clean GaAs(001)-c(4×4)β, neutral Se atom on As's site, 1.28 nm² cell by RPBE//r2SCAN+rVV10 (remark: r2SCAN+rVV10 missed its lab check; may include the trapping of the dopant's carrier; the dopant has lost some of that site's bonds) => segregation energy from the eighth atomic layer to the second atomic layer (a fourfold site next to two anions) (negative if favourable) -0.10 eV, segregation energy from the eighth atomic layer to the second atomic layer (a threefold site next to one anion) (negative if favourable) -0.60 eV